Relaxed structures from a DFT study of these cases:
- the reaction Ga(acnac)2* + F* + Hacnac(g) → Ga(acnac)3* + HF(g) (acnac = 4-iminopent-2-en-2-olate) at a top Ga atom (originally bonded to 5 F) on GaF3(01-12) at its fivefold site
- the reaction Ga(acnac)3* → Ga vacancy + Ga(acnac)3(g) (acnac = 4-iminopent-2-en-2-olate) at a top Ga atom (originally bonded to 5 F) on GaF3(01-12) at its fivefold site
- the reaction Ga* + 3 F* → Ga vacancy + GaF3(g) at a top Ga atom (originally bonded to 5 F) on GaF3(01-12) at its fivefold site
- the reaction Ga* + 3 F* + 3 Hacnac(g) → Ga vacancy + Ga(acnac)3(g) + 3 HF(g) (acnac = 4-iminopent-2-en-2-olate) at a top Ga atom (originally bonded to 5 F) on GaF3(01-12) at its fivefold site
- the vacancy left by removing a top Ga atom (originally bonded to 5 F) and 3 F on GaF3(01-12) at its fivefold site
- the etch reaction GaF3(s) + 3 Hacnac(g) → Ga(acnac)3(g) + 3 HF(g) (acnac = 4-iminopent-2-en-2-olate) of bulk GaF3 (R-3c)
- a top Ga atom (originally bonded to 5 F) carrying 2 acnac (the surface has 2 F fewer; acnac = 4-iminopent-2-en-2-olate) on GaF3(01-12) at its fivefold site
- a top Ga atom (originally bonded to 5 F) carrying 3 acnac (the surface has 3 F fewer; acnac = 4-iminopent-2-en-2-olate) on GaF3(01-12) at its fivefold site

They can include metastable forms and reference structures, such as a clean host or a free molecule. Learned potentials proposed many of the starting structures, and made any amorphous part.

A slab (C15F141Ga48H24N3O3), relaxed in r2SCAN+rVV10 with the first 56 atoms held:
234
Lattice="14.2072 0 0 0.9766 14.1736 0 0 0 30" pbc="T T F"
F 6.819 0.623 6
F 13.922 0.623 6
F 3.511 4.167 6.001
F 10.614 4.166 6
F 7.306 7.71 6
F 14.411 7.71 6
F 3.999 11.253 6
F 11.103 11.253 6
F 2.131 0.551 7.268
F 9.235 0.551 7.268
F 4.355 1.89 7.332
F 11.459 1.89 7.331
F 5.927 4.095 7.269
F 13.031 4.095 7.268
F 1.047 5.433 7.332
F 8.151 5.433 7.331
F 2.62 7.638 7.269
F 9.723 7.638 7.268
F 4.843 8.977 7.332
F 11.947 8.977 7.331
F 6.415 11.182 7.269
F 13.519 11.181 7.269
F 1.536 12.52 7.332
F 8.639 12.52 7.331
Ga 0.254 0.226 7.605
Ga 7.357 0.226 7.605
Ga 4.05 3.77 7.606
Ga 11.153 3.77 7.605
Ga 0.742 7.313 7.606
Ga 7.846 7.313 7.605
Ga 4.538 10.857 7.606
Ga 11.642 10.857 7.605
Ga 3.792 0.278 8.02
Ga 10.896 0.278 8.02
Ga 0.484 3.821 8.02
Ga 7.588 3.821 8.02
Ga 4.28 7.365 8.02
Ga 11.384 7.365 8.02
Ga 0.973 10.908 8.02
Ga 8.076 10.908 8.02
F 7.137 2.047 8.249
F 14.241 2.047 8.249
F 2.252 3.317 8.225
F 9.355 3.317 8.225
F 3.829 5.591 8.25
F 10.933 5.591 8.249
F 6.048 6.86 8.226
F 13.151 6.86 8.225
F 7.626 9.134 8.249
F 14.729 9.134 8.25
F 2.74 10.403 8.226
F 9.844 10.403 8.225
F 4.318 12.678 8.249
F 11.421 12.678 8.249
F 6.536 13.947 8.225
F 13.639 13.947 8.225
F 11.67 3.425 9.459
F 4.565 3.461 9.488
F 1.23 7.025 9.508
F 8.309 7.032 9.54
F 12.169 10.522 9.452
F 5.057 10.565 9.471
F 1.76 14.065 9.461
F 8.863 14.073 9.464
F 3.422 0.882 9.715
F 10.521 0.865 9.718
F 7.227 4.413 9.715
F 14.305 4.426 9.695
F 3.986 7.946 9.718
F 10.964 7.972 9.696
F 7.731 11.517 9.707
F 14.758 11.589 9.665
F 1.517 9.369 10.731
F 0.989 2.22 10.848
F 13.333 7.979 10.758
F 10.065 11.521 10.845
F 2.951 11.591 10.836
F 5.777 0.887 10.871
F 12.873 0.855 10.882
F 8.141 2.223 10.871
F 2.484 4.409 10.901
F 9.575 4.409 10.871
F 11.913 5.764 10.861
F 5.299 12.891 10.873
F 12.396 12.867 10.892
F 4.847 5.776 10.959
F 8.605 9.314 10.968
F 6.275 7.988 11.101
Ga 0.479 0.449 11.206
Ga 7.579 0.462 11.211
Ga 11.379 3.995 11.21
Ga 4.735 11.119 11.24
Ga 11.858 11.079 11.191
Ga 4.285 4.008 11.262
Ga 0.929 7.599 11.333
Ga 0.711 4.027 11.438
Ga 8.094 7.535 11.359
Ga 11.653 7.563 11.427
Ga 1.199 11.077 11.358
Ga 4.032 0.471 11.483
Ga 11.126 0.462 11.485
Ga 7.833 3.996 11.477
Ga 4.483 7.562 11.521
Ga 8.319 11.109 11.472
F 4.11 9.415 11.739
F 6.038 3.544 11.822
F 13.11 3.559 11.807
F 14.6 5.812 11.84
F 2.714 7.109 11.794
F 11.336 9.391 11.85
F 6.508 10.73 11.778
F 13.606 10.694 11.792
F 0.944 12.906 11.846
F 8.029 12.941 11.842
F 9.323 0.049 11.856
F 2.219 0.068 11.853
F 3.748 2.285 11.873
F 10.841 2.279 11.852
F 7.547 5.802 11.883
F 9.874 7.107 11.85
F 0.602 8.311 12.928
F 14.275 1.017 13.015
F 7.204 1.095 12.998
F 11.031 4.58 13
F 11.501 11.706 12.989
F 4.425 11.79 13.029
F 1.175 3.486 13.148
F 3.98 4.569 13.085
F 1.78 10.738 13.112
F 8.379 3.602 13.235
F 12.262 7.261 13.163
F 7.91 8.061 13.21
F 8.914 10.826 13.215
F 4.57 0.097 13.253
F 11.648 0.121 13.273
F 4.875 7.252 13.346
F 5.471 9.641 13.755
F 1.875 5.788 14.309
F 13.905 11.796 14.271
F 6.258 4.568 14.413
F 8.654 5.913 14.425
F 6.842 11.781 14.441
F 2.464 0.924 14.48
F 9.589 1.044 14.525
F 4.947 2.314 14.511
F 9.218 13.096 14.5
F 11.948 2.42 14.552
F 13.399 4.513 14.558
F 10.349 8.265 14.581
Ga 12.131 11.328 14.638
Ga 7.77 0.699 14.677
Ga 0.657 0.788 14.706
Ga 11.578 4.228 14.706
Ga 5.076 11.268 14.725
Ga 4.452 4.075 14.783
F 12.672 9.556 14.799
Ga 1.466 11.306 14.823
Ga 1.091 4.319 14.882
Ga 5.149 8.311 14.944
F 1.984 13.09 14.858
Ga 8.053 4.232 15.04
Ga 8.537 7.725 14.987
Ga 12.101 7.676 15.011
Ga 4.294 0.593 15.101
Ga 11.371 0.664 15.111
Ga 8.604 11.331 15.062
F 2.758 3.445 15.21
F 11.251 5.976 15.196
F 3.245 10.801 15.162
F 13.804 6.915 15.252
F 8.09 9.546 15.314
F 6.162 0.194 15.429
F 9.929 3.795 15.44
F 6.603 7.369 15.448
F 10.504 10.872 15.375
F 13.24 0.301 15.453
F 0.497 2.442 15.467
F 7.622 2.365 15.454
F 4.797 12.939 15.494
F 12 12.963 15.494
F 3.745 7.763 15.816
F 5.394 9.958 16.074
F 0.809 10.593 16.279
N 4.603 5.046 16.423
H 5.485 5.559 16.433
H 1.709 7.994 16.412
F 3.919 1.173 16.718
F 7.616 4.697 16.694
O 0.982 4.911 16.714
F 8.935 7.419 16.677
F 8.392 11.857 16.723
F 11.055 1.147 16.774
N 12.352 7.894 17.047
H 12.689 8.854 17.108
O 12.516 5.099 17.199
Ga 13.956 6.514 17.185
H 3.048 9.57 17.221
N 1.236 7.743 17.275
C 4.047 5.011 17.598
C 1.572 4.189 17.698
H 10.3 9.544 17.677
H 14.253 2.721 17.789
H 11.198 3.092 17.879
C 11.474 5.223 17.931
C 2.882 4.264 18.034
C 11.326 7.705 17.957
H 9.717 4.049 18.15
C 2.801 9.336 18.249
C 10.786 3.975 18.364
H 5.669 6.216 18.361
C 10.929 6.455 18.351
C 1.707 8.321 18.352
C 0.645 3.316 18.479
C 10.679 8.93 18.498
C 4.758 5.729 18.705
H 3.7 8.968 18.75
H 2.497 10.249 18.766
H 3.111 3.731 18.953
H 10.055 6.396 18.983
H 11.418 9.528 19.043
H 14.157 3.933 19.052
O 13.942 6.264 19.092
H 4.08 6.462 19.149
H 1.19 2.657 19.151
H 9.851 8.691 19.159
H 10.892 3.874 19.449
H 5.012 5.014 19.491
C 1.234 8.014 19.655
C 14.541 7.016 19.959
H 1.664 8.572 20.475
C 14.186 6.706 21.379
H 13.106 6.808 21.511
H 14.433 5.663 21.592
H 14.701 7.351 22.087

A slab (C15F141Ga48H24N3O3), relaxed in r2SCAN+rVV10 with the first 56 atoms held:
234
Lattice="14.2072 0 0 0.9766 14.1736 0 0 0 30" pbc="T T F"
F 6.819 0.623 6
F 13.922 0.623 6
F 3.511 4.167 6.001
F 10.614 4.166 6
F 7.306 7.71 6
F 14.411 7.71 6
F 3.999 11.253 6
F 11.103 11.253 6
F 2.131 0.551 7.268
F 9.235 0.551 7.268
F 4.355 1.89 7.332
F 11.459 1.89 7.331
F 5.927 4.095 7.269
F 13.031 4.095 7.268
F 1.047 5.433 7.332
F 8.151 5.433 7.331
F 2.62 7.638 7.269
F 9.723 7.638 7.268
F 4.843 8.977 7.332
F 11.947 8.977 7.331
F 6.415 11.182 7.269
F 13.519 11.181 7.269
F 1.536 12.52 7.332
F 8.639 12.52 7.331
Ga 0.254 0.226 7.605
Ga 7.357 0.226 7.605
Ga 4.05 3.77 7.606
Ga 11.153 3.77 7.605
Ga 0.742 7.313 7.606
Ga 7.846 7.313 7.605
Ga 4.538 10.857 7.606
Ga 11.642 10.857 7.605
Ga 3.792 0.278 8.02
Ga 10.896 0.278 8.02
Ga 0.484 3.821 8.02
Ga 7.588 3.821 8.02
Ga 4.28 7.365 8.02
Ga 11.384 7.365 8.02
Ga 0.973 10.908 8.02
Ga 8.076 10.908 8.02
F 7.137 2.047 8.249
F 14.241 2.047 8.249
F 2.252 3.317 8.225
F 9.355 3.317 8.225
F 3.829 5.591 8.25
F 10.933 5.591 8.249
F 6.048 6.86 8.226
F 13.151 6.86 8.225
F 7.626 9.134 8.249
F 14.729 9.134 8.25
F 2.74 10.403 8.226
F 9.844 10.403 8.225
F 4.318 12.678 8.249
F 11.421 12.678 8.249
F 6.536 13.947 8.225
F 13.639 13.947 8.225
F 11.668 3.426 9.46
F 4.566 3.461 9.487
F 1.23 7.024 9.507
F 8.309 7.032 9.54
F 12.169 10.522 9.451
F 5.057 10.565 9.47
F 1.76 14.064 9.46
F 8.864 14.074 9.465
F 3.423 0.882 9.715
F 10.522 0.864 9.718
F 7.228 4.413 9.716
F 14.305 4.427 9.694
F 3.987 7.946 9.718
F 10.964 7.972 9.696
F 7.731 11.518 9.706
F 14.758 11.589 9.665
F 1.517 9.369 10.73
F 0.99 2.219 10.845
F 13.333 7.978 10.758
F 10.065 11.522 10.844
F 2.951 11.591 10.836
F 5.777 0.888 10.872
F 12.873 0.853 10.882
F 8.142 2.223 10.873
F 2.485 4.408 10.897
F 9.576 4.409 10.875
F 11.913 5.763 10.864
F 5.3 12.891 10.873
F 12.397 12.866 10.894
F 4.848 5.776 10.959
F 8.605 9.314 10.968
F 6.275 7.989 11.102
Ga 0.479 0.448 11.205
Ga 7.58 0.462 11.211
Ga 11.38 3.994 11.213
Ga 4.735 11.119 11.239
Ga 11.857 11.078 11.192
Ga 4.285 4.008 11.261
Ga 0.929 7.599 11.334
Ga 0.712 4.027 11.435
Ga 8.094 7.535 11.36
Ga 11.652 7.563 11.427
Ga 1.199 11.076 11.358
Ga 4.032 0.471 11.484
Ga 11.127 0.462 11.487
Ga 7.834 3.997 11.479
Ga 4.483 7.562 11.521
Ga 8.319 11.109 11.471
F 4.109 9.415 11.739
F 6.039 3.544 11.822
F 13.112 3.557 11.804
F 14.602 5.811 11.84
F 2.714 7.108 11.793
F 11.334 9.392 11.848
F 6.508 10.73 11.777
F 13.605 10.693 11.791
F 0.944 12.905 11.845
F 8.029 12.941 11.842
F 9.323 0.049 11.858
F 2.219 0.068 11.852
F 3.748 2.285 11.872
F 10.842 2.277 11.853
F 7.546 5.803 11.883
F 9.873 7.107 11.851
F 0.604 8.31 12.928
F 14.276 1.017 13.014
F 7.206 1.096 12.998
F 11.036 4.573 13.005
F 11.501 11.704 12.99
F 4.424 11.791 13.029
F 1.181 3.484 13.144
F 3.979 4.569 13.083
F 1.78 10.737 13.111
F 8.379 3.604 13.237
F 12.263 7.265 13.161
F 7.908 8.062 13.209
F 8.914 10.827 13.214
F 4.57 0.096 13.254
F 11.647 0.123 13.276
F 4.875 7.253 13.347
F 5.472 9.643 13.754
F 1.877 5.788 14.312
F 13.904 11.794 14.267
F 6.257 4.568 14.412
F 8.649 5.916 14.427
F 6.841 11.785 14.438
F 2.465 0.922 14.479
F 9.59 1.044 14.534
F 4.949 2.313 14.509
F 13.402 4.511 14.548
F 9.218 13.098 14.497
F 11.949 2.421 14.563
F 10.347 8.271 14.574
Ga 12.13 11.326 14.639
Ga 7.77 0.701 14.678
Ga 0.658 0.785 14.704
Ga 11.582 4.23 14.717
Ga 5.075 11.271 14.725
Ga 4.453 4.073 14.78
F 12.672 9.556 14.804
Ga 1.465 11.304 14.821
Ga 1.092 4.315 14.876
Ga 5.15 8.313 14.943
F 1.986 13.088 14.853
Ga 8.053 4.234 15.043
Ga 8.537 7.729 14.987
Ga 12.097 7.678 15.01
Ga 4.295 0.592 15.101
Ga 11.372 0.662 15.116
Ga 8.603 11.333 15.06
F 2.759 3.442 15.207
F 11.242 5.982 15.184
F 13.801 6.911 15.244
F 3.244 10.801 15.162
F 8.085 9.55 15.31
F 6.163 0.194 15.43
F 9.928 3.798 15.445
F 10.503 10.873 15.375
F 13.243 0.298 15.453
F 0.497 2.44 15.463
F 7.621 2.367 15.454
F 6.602 7.372 15.451
F 4.797 12.94 15.497
F 12.002 12.96 15.496
F 3.744 7.77 15.817
F 5.394 9.961 16.074
F 0.806 10.598 16.28
N 4.597 5.054 16.414
H 5.474 5.575 16.42
H 1.735 7.961 16.422
F 3.921 1.176 16.718
F 7.612 4.701 16.695
O 0.976 4.905 16.709
F 8.943 7.432 16.677
F 8.387 11.864 16.72
F 11.06 1.139 16.78
N 12.347 7.885 17.042
H 12.688 8.844 17.109
O 12.505 5.085 17.169
Ga 13.956 6.498 17.17
H 3.071 9.531 17.245
N 1.232 7.732 17.274
C 4.038 5.026 17.587
C 1.571 4.186 17.695
H 10.264 9.508 17.747
H 14.261 2.709 17.783
H 11.196 3.076 17.865
C 11.472 5.207 17.916
C 2.881 4.269 18.026
C 11.336 7.689 17.965
H 9.722 4.028 18.183
H 5.653 6.244 18.342
C 10.934 6.437 18.347
C 2.739 9.371 18.263
C 10.797 3.956 18.364
C 1.651 8.348 18.352
C 0.649 3.308 18.474
C 10.713 8.909 18.544
C 4.737 5.766 18.687
H 2.376 10.316 18.675
H 3.116 3.736 18.944
H 3.593 9.064 18.872
H 14.157 3.919 19.049
H 10.07 6.377 18.994
H 11.481 9.522 19.027
H 1.198 2.652 19.146
O 13.924 6.251 19.077
H 4.057 6.512 19.105
H 9.94 8.664 19.268
H 10.939 3.853 19.445
H 4.98 5.069 19.492
C 1.126 8.074 19.641
C 14.457 7.054 19.942
H 1.506 8.669 20.46
H 12.968 6.835 21.442
C 14.056 6.774 21.356
H 14.336 5.749 21.614
H 14.516 7.461 22.062

A slab (C15F141Ga48H24N3O3), relaxed in r2SCAN+rVV10 with the first 56 atoms held:
234
Lattice="14.2072 0 0 0.9766 14.1736 0 0 0 30" pbc="T T F"
F 6.819 0.623 6
F 13.922 0.623 6
F 3.511 4.167 6.001
F 10.614 4.166 6
F 7.306 7.71 6
F 14.411 7.71 6
F 3.999 11.253 6
F 11.103 11.253 6
F 2.131 0.551 7.268
F 9.235 0.551 7.268
F 4.355 1.89 7.332
F 11.459 1.89 7.331
F 5.927 4.095 7.269
F 13.031 4.095 7.268
F 1.047 5.433 7.332
F 8.151 5.433 7.331
F 2.62 7.638 7.269
F 9.723 7.638 7.268
F 4.843 8.977 7.332
F 11.947 8.977 7.331
F 6.415 11.182 7.269
F 13.519 11.181 7.269
F 1.536 12.52 7.332
F 8.639 12.52 7.331
Ga 0.254 0.226 7.605
Ga 7.357 0.226 7.605
Ga 4.05 3.77 7.606
Ga 11.153 3.77 7.605
Ga 0.742 7.313 7.606
Ga 7.846 7.313 7.605
Ga 4.538 10.857 7.606
Ga 11.642 10.857 7.605
Ga 3.792 0.278 8.02
Ga 10.896 0.278 8.02
Ga 0.484 3.821 8.02
Ga 7.588 3.821 8.02
Ga 4.28 7.365 8.02
Ga 11.384 7.365 8.02
Ga 0.973 10.908 8.02
Ga 8.076 10.908 8.02
F 7.137 2.047 8.249
F 14.241 2.047 8.249
F 2.252 3.317 8.225
F 9.355 3.317 8.225
F 3.829 5.591 8.25
F 10.933 5.591 8.249
F 6.048 6.86 8.226
F 13.151 6.86 8.225
F 7.626 9.134 8.249
F 14.729 9.134 8.25
F 2.74 10.403 8.226
F 9.844 10.403 8.225
F 4.318 12.678 8.249
F 11.421 12.678 8.249
F 6.536 13.947 8.225
F 13.639 13.947 8.225
F 4.575 3.426 9.464
F 11.68 3.431 9.467
F 1.227 7.023 9.504
F 8.361 6.977 9.46
F 5.08 10.535 9.458
F 12.168 10.533 9.454
F 1.775 14.087 9.464
F 8.864 14.074 9.467
F 3.424 0.868 9.719
F 10.521 0.877 9.712
F 7.222 4.405 9.72
F 14.326 4.371 9.733
F 3.95 7.968 9.714
F 10.981 7.956 9.708
F 7.702 11.521 9.709
F 14.78 11.595 9.668
F 1.559 9.38 10.688
F 13.316 7.971 10.774
F 10.054 11.533 10.848
F 2.979 11.552 10.828
F 5.782 0.875 10.868
F 12.888 0.862 10.873
F 8.123 2.231 10.891
F 2.463 4.386 10.892
F 9.573 4.405 10.878
F 4.832 5.76 10.877
F 11.901 5.771 10.875
F 6.263 7.954 10.865
F 8.605 9.336 10.856
F 5.317 12.862 10.891
F 12.399 12.876 10.863
F 1.012 2.242 10.992
Ga 0.487 0.446 11.208
Ga 7.585 0.457 11.217
Ga 4.276 4.002 11.206
Ga 11.389 4.008 11.214
Ga 8.066 7.549 11.208
Ga 4.759 11.08 11.206
Ga 11.857 11.09 11.197
Ga 0.938 7.627 11.314
Ga 1.211 11.059 11.365
Ga 4.042 0.457 11.48
Ga 11.134 0.465 11.472
Ga 7.831 4.011 11.491
Ga 0.716 4.059 11.536
Ga 4.506 7.544 11.507
Ga 11.642 7.571 11.487
Ga 8.318 11.096 11.467
F 2.234 0.043 11.846
F 10.856 2.286 11.837
F 6.024 3.581 11.842
F 2.731 7.108 11.794
F 9.808 7.147 11.812
F 11.316 9.415 11.841
F 6.511 10.691 11.838
F 13.614 10.718 11.793
F 0.974 12.893 11.847
F 9.327 0.059 11.853
F 3.766 2.277 11.859
F 13.12 3.594 11.884
F 7.548 5.831 11.858
F 0.41 5.852 11.86
F 4.248 9.396 11.855
F 8.034 12.928 11.851
F 0.599 8.397 12.862
F 0.083 0.995 13.012
F 7.203 1.094 13.003
F 3.889 4.602 12.985
F 11.023 4.607 13.002
F 7.701 8.211 12.968
F 4.392 11.717 13.007
F 11.477 11.776 12.967
F 1.869 10.719 13.104
F 4.59 0.082 13.246
F 11.655 0.099 13.245
F 5.113 7.21 13.23
F 12.127 7.229 13.227
F 8.871 10.766 13.231
F 8.38 3.635 13.252
F 1.182 3.791 13.363
F 13.92 11.715 14.322
F 2.478 0.843 14.442
F 11.939 2.395 14.416
F 6.785 11.698 14.414
F 9.585 1.001 14.531
F 4.881 2.36 14.493
F 6.296 4.481 14.47
F 8.65 5.933 14.486
F 10.07 8.091 14.454
F 9.143 13.071 14.506
Ga 4.484 4.17 14.641
Ga 8.29 7.765 14.635
F 3.1 8.266 14.557
F 12.397 9.603 14.594
Ga 12.091 11.367 14.623
Ga 0.676 0.557 14.656
Ga 7.768 0.687 14.681
Ga 11.55 4.199 14.691
F 5.469 9.549 14.748
Ga 4.985 11.289 14.673
Ga 1.472 11.081 14.833
F 1.999 12.919 14.815
F 13.357 4.411 14.923
Ga 4.296 0.608 15.087
Ga 11.395 0.676 15.082
Ga 8.09 4.204 15.1
Ga 4.692 7.74 15.119
Ga 8.552 11.293 15.07
Ga 12.062 7.695 15.179
Ga 0.997 4.074 15.299
F 11.328 5.893 15.337
F 6.649 7.319 15.337
F 13.793 7.573 15.285
F 6.143 0.216 15.425
F 13.24 0.184 15.401
F 0.564 2.212 15.417
F 2.871 3.617 15.369
F 9.931 3.717 15.425
F 4.345 5.812 15.405
F 3.295 10.863 15.374
F 10.426 10.96 15.404
F 7.623 2.342 15.476
F 8.159 9.449 15.451
F 4.833 12.935 15.493
F 11.977 12.993 15.481
F 1.32 5.819 15.582
F 0.784 10.389 16.264
F 3.891 1.15 16.706
F 11.171 1.256 16.723
F 7.75 4.724 16.741
H 10.778 9.189 16.653
F 8.199 11.804 16.711
N 11.228 8.293 16.804
F 4.597 7.958 16.888
H 1.189 8.499 16.915
O 0.767 4.005 17.245
O 13.184 6.12 17.398
H 3.546 6.369 17.596
H 13.996 1.742 17.702
Ga 0.918 6.028 17.664
N 1.258 7.913 17.74
H 5.296 3.541 17.808
N 2.893 5.614 17.816
C 10.663 7.631 17.805
H 3.069 9.889 17.85
H 12.398 3.545 17.941
H 1.364 0.969 18.041
C 1.422 3.106 18.013
H 5.442 5.302 18.04
C 12.215 5.659 18.104
H 9.334 9.311 18.144
C 3.441 4.519 18.224
H 8.567 7.719 18.176
C 0.71 1.813 18.275
C 11.03 6.369 18.294
C 4.926 4.403 18.372
C 2.656 3.349 18.512
C 9.468 8.276 18.456
H 1.582 10.556 18.518
C 12.323 4.3 18.731
C 2.384 9.839 18.697
C 1.822 8.452 18.795
H 3.141 2.543 19.047
H 10.316 5.92 18.971
H 0.455 1.739 19.335
H 11.452 4.069 19.339
H 13.228 4.23 19.334
H 5.183 4.206 19.416
H 9.541 8.231 19.543
O 0.704 5.802 19.575
H 2.913 10.115 19.606
C 1.921 7.791 20.046
C 1.339 6.581 20.385
H 2.43 8.325 20.835
H 1.901 5.113 21.813
C 1.399 6.083 21.797
H 14.59 5.92 22.164
H 1.917 6.771 22.461

A slab (C15F141Ga48H24N3O3), relaxed in r2SCAN+rVV10 with the first 56 atoms held:
234
Lattice="14.2072 0 0 0.9766 14.1736 0 0 0 30" pbc="T T F"
F 6.819 0.623 6
F 13.922 0.623 6
F 3.511 4.167 6.001
F 10.614 4.166 6
F 7.306 7.71 6
F 14.411 7.71 6
F 3.999 11.253 6
F 11.103 11.253 6
F 2.131 0.551 7.268
F 9.235 0.551 7.268
F 4.355 1.89 7.332
F 11.459 1.89 7.331
F 5.927 4.095 7.269
F 13.031 4.095 7.268
F 1.047 5.433 7.332
F 8.151 5.433 7.331
F 2.62 7.638 7.269
F 9.723 7.638 7.268
F 4.843 8.977 7.332
F 11.947 8.977 7.331
F 6.415 11.182 7.269
F 13.519 11.181 7.269
F 1.536 12.52 7.332
F 8.639 12.52 7.331
Ga 0.254 0.226 7.605
Ga 7.357 0.226 7.605
Ga 4.05 3.77 7.606
Ga 11.153 3.77 7.605
Ga 0.742 7.313 7.606
Ga 7.846 7.313 7.605
Ga 4.538 10.857 7.606
Ga 11.642 10.857 7.605
Ga 3.792 0.278 8.02
Ga 10.896 0.278 8.02
Ga 0.484 3.821 8.02
Ga 7.588 3.821 8.02
Ga 4.28 7.365 8.02
Ga 11.384 7.365 8.02
Ga 0.973 10.908 8.02
Ga 8.076 10.908 8.02
F 7.137 2.047 8.249
F 14.241 2.047 8.249
F 2.252 3.317 8.225
F 9.355 3.317 8.225
F 3.829 5.591 8.25
F 10.933 5.591 8.249
F 6.048 6.86 8.226
F 13.151 6.86 8.225
F 7.626 9.134 8.249
F 14.729 9.134 8.25
F 2.74 10.403 8.226
F 9.844 10.403 8.225
F 4.318 12.678 8.249
F 11.421 12.678 8.249
F 6.536 13.947 8.225
F 13.639 13.947 8.225
F 1.324 6.957 9.424
F 8.851 14.054 9.446
F 4.572 3.465 9.46
F 11.639 3.508 9.517
F 8.336 7.036 9.518
F 5.043 10.521 9.472
F 12.171 10.518 9.451
F 1.726 14.086 9.467
F 3.425 0.898 9.697
F 10.498 0.909 9.686
F 14.347 4.446 9.716
F 7.229 4.454 9.695
F 3.892 7.966 9.719
F 11.079 7.96 9.727
F 14.819 11.379 9.745
F 7.676 11.486 9.71
F 5.756 0.879 10.819
F 1.026 2.237 10.821
F 8.108 2.241 10.816
F 2.463 4.465 10.841
F 10.033 11.5 10.812
F 12.372 12.883 10.805
F 12.856 0.924 10.857
F 9.58 4.466 10.937
F 4.79 5.815 10.902
F 11.954 5.797 10.949
F 8.591 9.315 10.944
F 2.92 11.465 10.917
F 5.285 12.867 10.851
F 6.257 7.985 10.994
F 13.443 7.987 10.969
Ga 1.002 7.446 11.146
F 1.446 9.245 11.135
Ga 0.451 0.49 11.249
Ga 7.558 0.471 11.183
Ga 4.252 4.01 11.215
Ga 4.749 11.104 11.216
Ga 11.839 11.116 11.18
Ga 11.376 4.026 11.346
Ga 8.078 7.54 11.329
Ga 11.112 0.489 11.435
Ga 7.822 4.007 11.446
Ga 4.019 0.477 11.467
Ga 0.734 3.983 11.491
Ga 4.494 7.575 11.484
Ga 11.643 7.562 11.509
Ga 8.3 11.107 11.473
Ga 1.177 11.11 11.566
F 15.017 12.935 11.714
F 2.22 0.04 11.762
F 9.296 0.042 11.776
F 3.723 2.303 11.831
F 10.792 2.298 11.835
F 6.005 3.582 11.768
F 13.142 3.569 11.817
F 7.501 5.823 11.846
F 9.853 7.114 11.843
F 11.338 9.395 11.829
F 6.493 10.69 11.848
F 8.001 12.933 11.82
F 0.434 5.858 11.874
F 2.679 7.167 11.902
F 4.211 9.393 11.855
F 13.561 10.703 11.861
F 7.157 1.105 12.94
F 11.445 11.778 12.928
F 0.147 1.123 13.013
F 3.896 4.647 12.974
F 4.419 11.742 12.989
F 11.119 4.62 13.145
F 7.795 8.093 13.144
F 4.582 0.126 13.21
F 11.616 0.072 13.166
F 1.304 3.585 13.178
F 8.332 3.577 13.175
F 12.349 7.318 13.231
F 8.875 10.798 13.215
F 4.878 7.267 13.315
F 1.65 10.715 13.319
F 2.094 13.138 13.822
F 9.538 1.061 14.299
F 11.883 2.424 14.329
F 6.243 4.59 14.291
F 8.645 5.916 14.335
F 10.226 8.215 14.287
F 13.916 12.018 14.322
F 2.543 1.039 14.45
F 13.424 4.638 14.43
F 1.734 5.843 14.388
F 4.912 2.443 14.45
F 5.324 9.538 14.507
F 12.633 9.694 14.487
F 6.812 11.645 14.542
F 9.162 13.086 14.459
Ga 7.765 0.714 14.614
Ga 12.177 11.476 14.566
Ga 4.457 4.241 14.662
Ga 5.002 11.364 14.672
Ga 0.737 0.668 14.764
Ga 8.5 7.703 14.882
Ga 11.325 0.747 14.973
Ga 8.037 4.219 14.968
Ga 11.673 4.186 14.964
Ga 1.022 4.332 15.038
Ga 11.963 7.899 15.012
Ga 1.582 11.836 15.011
Ga 4.3 0.719 15.083
Ga 4.98 7.708 15.123
Ga 8.654 11.317 15.065
F 6.156 0.225 15.349
F 13.141 0.357 15.259
F 9.836 3.81 15.326
F 10.543 10.89 15.293
F 0.587 2.419 15.391
F 7.605 2.364 15.418
F 8.216 9.501 15.402
F 3.319 11.035 15.35
F 4.861 13.033 15.441
F 11.868 13.058 15.43
F 2.908 3.739 15.454
F 4.414 5.92 15.488
F 11.386 6.077 15.453
F 6.719 7.345 15.468
O 13.706 7.52 15.649
F 1.937 13.481 16.108
H 1.84 7.071 16.215
F 0.881 10.856 16.277
F 4.192 8.371 16.516
F 10.814 1.191 16.598
F 7.423 4.734 16.553
F 9.109 7.288 16.574
F 4.048 1.253 16.728
O 12.236 3.883 16.7
F 0.725 4.776 16.747
C 14.24 8.084 16.658
H 1.994 8.778 16.732
F 8.464 11.831 16.733
N 11.351 8.459 16.799
H 10.434 8.897 16.779
C 1.466 7.835 16.887
H 13.286 1.468 17.419
C 13.566 8.985 17.536
C 12.233 9.242 17.541
H 13.303 5.6 17.635
H 8.787 5.35 17.667
Ga 10.908 6.629 17.712
H 11.164 11.076 17.692
C 12.162 3.221 17.815
H 14.244 2.846 17.934
N 9.756 5.126 17.882
H 1.646 7.559 17.928
C 13.309 2.312 18.109
H 14.202 9.555 18.198
H 8.508 2.38 18.321
N 12.686 6.13 18.252
C 11.63 10.335 18.35
C 9.892 3.973 18.493
C 11.122 3.312 18.713
H 7.768 3.883 18.9
C 8.657 3.26 18.953
H 0.775 5.318 18.959
H 10.823 9.94 18.972
H 12.374 10.832 18.969
H 13.27 1.931 19.128
O 10.412 7.508 19.325
H 11.125 2.569 19.5
C 13.118 6.256 19.484
C 14.439 5.649 19.843
H 8.8 2.896 19.972
H 0.836 6.356 20.414
C 11.143 7.49 20.396
H 14.265 4.783 20.489
C 12.397 6.918 20.506
H 10.289 9.205 21.316
H 12.875 6.969 21.474
C 10.512 8.167 21.572
H 9.556 7.688 21.793
H 11.146 8.141 22.454
